* amorphous InGaZnO4 of low density (4.75 g/cm³), O atom (bonded to 1 In, 1 Ga and 1 Zn; 2.67 Å from the defect) at an O vacancy (charge 0; the missing O was bonded to 1 In and 2 Ga; nearest metals Ga at 1.5 Å, In at 1.9 Å, Ga at 2.7 Å, Zn at 3.2 Å and Zn at 3.3 Å): HSE06 on r²SCAN geometries (remark: such values missed their lab check; a learned potential made the glass) quadrupole coupling C_Q of ¹⁷O 3.74 MHz